First-principles data

## HfIn$_5$Pt$_4$ [C2/m]
HSE06 results
density of states N(E) averaged over approximately E$_F$ ± 0.4 eV: 0.210 states/eV per atom
ΔH$_{mix}$ relative to Hf$_3$Pt$_2$ (P$\bar{3}$m1) and In$_3$Pt$_2$ (P$\bar{3}$m1): -58.95 meV atom⁻¹